* monoclinic Cl2 Hg1 O2 Pb1 Sn1 [Cm]: MACE-MPA-0 (machine-learned potential) Debye temperature Θ_D from the average sound velocity 147.3 K
* Zr2Sn, (100) film, about 8 Å thick: SCAN+rVV10 workfunction 3.89 eV
* tetragonal Al2 Ge1 Mg1 N4 [I-42m], (100)-oriented surface, 6.8 Å thick film: r2SCAN+SOC (remark: doubtful: it includes the strain energy of another functional's geometry) surface energy per unit area 3.83 J/m²
* tetragonal Ba2 Co2 La1 O8 Ta1 [P4/mmm], neutral Ba-site vacancy (V_Ba), supercell of 28 atoms: r2SCAN mean outward NN displacement Δr around the defect 0.035 Å, largest displacement of a host atom 0.168 Å